We ran r²SCAN+rVV10 on monoclinic (P21/c) ZrO2 with Sr on 6.25% of the cation sites and compensating vacancies on 3.12% of the O sites (stress-free, one quasi-random Zr30Sr2O62 cell) and found that its effective coordination number around Sr is 5.7, its mean bond length around Sr is 2.392 Å, its effective coordination number around Zr is 6.5, its mean bond length around Zr is 2.136 Å, its effective coordination number around O is 3.3 and its mean bond length around O is 2.143 Å.

We ran r²SCAN+rVV10 on Sr-substituted polar orthorhombic HfO2 with Sr on 3.12% of cation sites and 1.56% of the O sites vacant to compensate it (-1% biaxial strain relative to the polar phase's (111) plane, lowest-energy orientation for this phase, one Hf31SrO63 SQS cell) and found that its effective coordination number around Sr is 6.3, its mean bond length around Sr is 2.427 Å, its effective coordination number around Hf is 6.7, its mean bond length around Hf is 2.122 Å, its effective coordination number around O is 3.4 and its mean bond length around O is 2.123 Å.